W4IrCuAl10 (P4/mmm), neutral Ir-on-W antisite (site 1 of 3), 32-atom cell, from the pure elements by PET-OMat-S (machine-learned potential) -> formation energy -1.27 eV
GaAl5Sb6 (R3, rhombohedral), neutral Sb antisite on the Al site (site 2 of 3), 48-atom supercell, elemental reference states by DFT-PBEsol -> formation energy 1.58 eV
Cs2PSe5 (P-1, triclinic), neutral Cs monovacancy (8-fold site), 32-atom supercell, elemental reference states by AM05 (remark: doubtful: it includes the strain energy of another functional's geometry) -> formation energy 3.34 eV
ScPt6Al (P4/mmm, tetragonal), neutral B interstitial defect, 32-atom supercell, elemental reference states by MACE-MPA-0 (machine-learned potential) -> formation energy -0.18 eV
AgCuAl3 (I4mm, tetragonal), neutral Ag monovacancy, 45-atom supercell, elemental reference states by hybrid DFT (HSE06) (remark: doubtful: it includes the strain energy of another functional's geometry) -> formation energy 0.30 eV
Hf6Al2N (Fm-3m, cubic), neutral N monovacancy, 36-atom supercell, elemental reference states by MACE-MPA-0 (machine-learned potential) -> formation energy 3.27 eV
Sr2Pd4GeBi3 (P-4m2, tetragonal), neutral Sr monovacancy, 30-atom supercell, elemental reference states by PET-OMAD-S (machine-learned potential) -> formation energy 3.13 eV
SrNi2Si2 (I4/mmm), neutral Sr vacancy, 25-atom cell, from the pure elements by DFT (r2SCAN) -> formation energy 3.64 eV